{"formula": "HF in the presence of trifluoroacetic acid (TFA) at 260 °C and 20000 Pa", "xc": "B3LYP-D3(BJ) saddle energies with OrbMol vibrations in Eyring rates", "remark": "the pressure is the additive's, beside 1,000 Pa of HF", "share of the nitride etch rate (ER) from the helper molecule": 0.98, "log₁₀ of the nitride etch rate (ER) in nanometers per minute": -1.07, "log10 of the selectivity ratio in favor of nitride": 4.41}
{"formula": "HF + O=C(O)C(F)(F)C(F)(F)F (180 °C, 3000 Pa)", "xc": "B3LYP-D3(BJ) saddle energies with OrbMol vibrations in Eyring rates", "remark": "the pressure is the additive's, beside 1,000 Pa of HF", "share of the nitride etch rate (ER) from the helper molecule": 0.99, "log10 of the selectivity ratio in favor of nitride": 6.19}